First-principles data

We ran r²SCAN on tetragonal (P42/nmc) HfO2 with Sc on 6.25% of the cation sites and compensating vacancies on 1.56% of the O sites (clamped to the polar phase's (001) plane at -2% biaxial strain, in its own lowest orientation, one quasi-random Hf30Sc2O63 cell) (remark: the same calculation in r2SCAN+rVV10 missed its lab check) and found that its energy relative to the polar orthorhombic Pca2_1 film is 56.8 meV per formula unit. We ran rev-vdW-DF2 on SiH3 on Si-terminated tetragonal MoSi2(112) in the presence of preadsorbed iodine (5.6 × 10¹⁴ atoms/cm²) (surface cell area 1.24 nm²) (remark: the surface itself rearranges; the search may have missed a lower arrangement of the layer) and found that its net Bader charge of the adsorbate is -0.32 e, its work function shift upon adsorption is -0.09 eV and its highest harmonic vibrational frequency of the adsorbate is 2108 1/cm.